{"formula": "zincblende indium(III) phosphide", "sg": "F-43m", "case": "Ga at the P position (Ga_P), charge 0, spin 1, about C3v symmetry, nucleus: P with 4 In at 2.56 to 2.57 Å, 4.18 Å from the atom with the most spin, mean of 6 alike", "xc": "PBEsol on HSE06 geometries", "remark": "the ground state is unsure; the isotropic part lacks core polarization; in a test radical the isotropic part was over 25% off the all-electron value", "isotropic ³¹P hyperfine coupling a [MHz]": 32.7, "axial ³¹P hyperfine coupling b (A∥ = a + 2b) [MHz]": 12.2}